Calculated properties

formula  space group  theory  remark  formation energy [eV/atom]
HfWN2  P-6  DFT (PBE)  -  -1.0
Ag2Co2Si2O7  Ama2  PBE+U  -  -1.9
AuInSbCl  Pmn2₁  PBE+D3(BJ)  -  -0.2
HfGeTi₂O₈  Pmm2  rVV10  -  -2.8
In₄As₃N  P4̄3m  rVV10  -  0.0
Tl₃ClBr₂  P6̄m2  DFT (PBE)  -  -1.0
SnGe₂S₃  P3m1  DFT (PBE)  -  -0.3
Ti4VN5  R-3m  DFT-LDA  doubtful: it includes the strain energy of another functional's geometry  -2.3
Sn₃S₅Se  P3m1  PET-OMat-S+D3(BJ) (machine-learned potential)  -  -0.5
Zn6SSe5  P3m1  DFT-LDA  -  -0.6
FeNi₃B₄  Pm  MACE-MPA-0 (machine-learned potential)  -  -0.3
TiZr₂TaSe₈  C2/m  r2SCAN meta-GGA  doubtful: it includes the strain energy of another functional's geometry  -1.3
Ta₂TiSi₆  C222  optB86b-vdW  doubtful: it includes the strain energy of another functional's geometry  -0.5
Cd₂PdIn  F4̄3m  DFT (PBEsol)  -  -0.2
CoAg  Cmmm  DFT (PBEsol)  -  0.5
HfTi₂VSi₄  Pmm2  revTPSS  doubtful: it includes the strain energy of another functional's geometry  -0.5
GaAl₂P₂As  Imm2  DFT (PBE)  doubtful: it includes the strain energy of another functional's geometry  -0.5
BiSbSe₃  C2/m  PBE+D3(BJ)  -  -0.3
ZnBC  P-6m2  PET-OMat-S (machine-learned potential)  -  0.3
Sc2CoGa8  P4/mmm  DFT (PBE)  -  -0.5
Sn₂S₃Te  R3̄m  DFT (PBEsol)  -  -0.3
Sr₂ZrSnO₆  P4/mbm  r2SCAN meta-GGA  -  -3.1
Ba₂AgAuP₂  P6̄m2  DFT (PBE)  -  -0.8
InGaTe₂  P6₃mc  PBE+D3(BJ)  -  -0.3